First-principles data

Task: estimate the r2SCAN+rVV10 result for vacancy-compensated Ca-doped Pca2₁ Hf0.5Zr0.5O2, Ca on 6.25% of cation sites and vacancies on 3.12% of O sites ((001) film, -2% biaxial strain, one Hf15Zr15Ca2O62 SQS).
Answer: mean Bader charge of Ca 1.58 e, mean Bader charge of Hf 2.72 e, mean Bader charge of Zr 2.68 e and mean Bader charge of O -1.36 e

Q: What does r2SCAN+rVV10 give for the P21/c monoclinic phase of Hf0.5Zr0.5O2 with Ca dopants at 3.12% of cation sites and charge-neutralizing O vacancies at 1.56% of sites (in-plane lattice fixed to the polar phase's (001) plane at -1% biaxial strain, most stable orientation of this phase, one Zr16Hf15CaO63 special quasirandom structure)?
A: The mean Bader charge of Ca is 1.57 e, the mean Bader charge of Hf is 2.71 e, the mean Bader charge of Zr is 2.68 e and the mean Bader charge of O is -1.35 e.

Task: estimate the r2SCAN+rVV10 result for Hf0.5Zr0.5O2 in the antipolar Pbca phase with Ca substituting on 3.12% of cation sites and O-site vacancies on 1.56% (compensating) plus 1.56% (uncompensated) of O sites (σ = 0, single SQS configuration, Zr16Hf15CaO62).
Answer: mean Bader charge of Ca 1.59 e, mean Bader charge of Hf 2.72 e, mean Bader charge of Zr 2.62 e and mean Bader charge of O -1.36 e

Task: estimate the r2SCAN+rVV10 result for Ca-doped antipolar orthorhombic Pbca HfO2 with 6.25% Ca on the cation sites and 3.12% charge-compensating O vacancies on the O sites (σ = 0, single SQS configuration, Hf30Ca2O62).
Answer: mean Bader charge of Ca 1.59 e, mean Bader charge of Hf 2.72 e and mean Bader charge of O -1.37 e

Q: What does r2SCAN+rVV10 give for t-phase ZrO2 (P42/nmc) with 3.12% Ca (cation-site basis) and 1.56% compensating O vacancies (O-site basis) (in-plane lattice fixed to the polar phase's (001) plane at +1% biaxial strain, most stable orientation of this phase, one Zr31CaO63 special quasirandom structure)?
A: The mean Bader charge of Ca is 1.59 e, the mean Bader charge of Zr is 2.69 e and the mean Bader charge of O is -1.35 e.

Task: estimate the r2SCAN+rVV10 result for monoclinic (P21/c) HfO2 with Ca on 6.25% of the cation sites and compensating vacancies on 3.12% of the O sites (clamped to the polar phase's (001) plane at +2% biaxial strain, in its own lowest orientation, one quasi-random Hf30Ca2O62 cell).
Answer: mean Bader charge of Ca 1.57 e, mean Bader charge of Hf 2.72 e and mean Bader charge of O -1.36 e

Task: estimate the r2SCAN+rVV10 result for antipolar orthorhombic (Pbca) HfO2 with Ca on 3.12% of the cation sites and compensating vacancies on 1.56% of the O sites (clamped to the polar phase's (001) plane at +3% biaxial strain, in its own lowest orientation, one quasi-random Hf31CaO63 cell).
Answer: mean Bader charge of Ca 1.59 e, mean Bader charge of Hf 2.73 e and mean Bader charge of O -1.37 e

Task: estimate the r2SCAN+rVV10 result for orthorhombic antipolar HfO2 (space group No. 61, Pbca) containing calcium on 6.25% and molybdenum on 6.25% of its cation sites (σ = 0, single SQS configuration, Hf28Ca2Mo2O64).
Answer: mean Bader charge of Ca 1.58 e, mean Bader charge of Hf 2.73 e, mean Bader charge of Mo 2.86 e and mean Bader charge of O -1.33 e

Q: What does r2SCAN+rVV10 give for the P21/c monoclinic phase of HfO2 with Ca dopants at 3.12% of cation sites and charge-neutralizing O vacancies at 1.56% of sites (σ = 0, single SQS configuration, Hf31CaO63)?
A: The mean Bader charge of Ca is 1.57 e, the mean Bader charge of Hf is 2.72 e and the mean Bader charge of O is -1.36 e.

Q: What does r2SCAN+rVV10 give for Ca-substituted polar orthorhombic Hf0.5Zr0.5O2 with Ca on 3.12% of cation sites, having compensating vacancies on 1.56% and uncompensated vacancies on 3.12% of its O sites (σ = 0, single SQS configuration, Zr16Hf15CaO61)?
A: The mean Bader charge of Ca is 1.58 e, the mean Bader charge of Hf is 2.70 e, the mean Bader charge of Zr is 2.56 e and the mean Bader charge of O is -1.36 e.

Q: What does r2SCAN+rVV10 give for monoclinic (P21/c) ZrO2 with Ca on 6.25% of the cation sites and compensating vacancies on 3.12% of the O sites (stress-free, one quasi-random Zr30Ca2O62 cell)?
A: The mean Bader charge of Ca is 1.57 e, the mean Bader charge of Zr is 2.68 e and the mean Bader charge of O is -1.34 e.

Task: estimate the r2SCAN+rVV10 result for polar orthorhombic (Pca21) ZrO2 with Ca on 6.25% of the cation sites and W on 6.25% of the cation sites (stress-free, one quasi-random Zr28Ca2W2O64 cell).
Answer: mean Bader charge of Ca 1.59 e, mean Bader charge of Zr 2.69 e, mean Bader charge of W 3.13 e and mean Bader charge of O -1.32 e

Task: estimate the r2SCAN+rVV10 result for Ca-doped antipolar orthorhombic Pbca Hf0.5Zr0.5O2 with 6.25% Ca on the cation sites and 3.12% charge-compensating O vacancies on the O sites (σ = 0, single SQS configuration, Hf15Zr15Ca2O62).
Answer: mean Bader charge of Ca 1.59 e, mean Bader charge of Hf 2.72 e, mean Bader charge of Zr 2.68 e and mean Bader charge of O -1.36 e